Compound  System  Theory  Remark  Energy per atom relative to the bulk metal [eV]  E_bind per atom, free-atom reference (positive = stable) [eV]
Fe_3 on Si(111):CH3, one CH3 per outermost Si atom  lowest form found, unreacted with the surface  rev-vdW-DF2  the same calculation in r2SCAN+rVV10 missed its lab check; an atom lies within the surface; the lowest form lies wholly beneath the top layer; the flat form isn't level  1.44  3.59